Calculated properties

With an independent-particle absorption spectrum (r²SCAN+rVV10, shifted to HSE06's gap), we obtain for Mg$_{2}$ZnBN$_{3}$ (R3m) a refractive-index anisotropy at 589 nm of 0.155, a refractive index at 589 nm of 2.24 and a theoretical offset of the absorption edge above E$_{g}$ of 0.02 eV. Calculations on NaLa$_{2}$O$_{2}$(PO$_{4}$) (C2) with r²SCAN+rVV10 yield a crystal density of 4.75 g/cm3 and an atomization energy per atom of 6.18 eV atom⁻¹.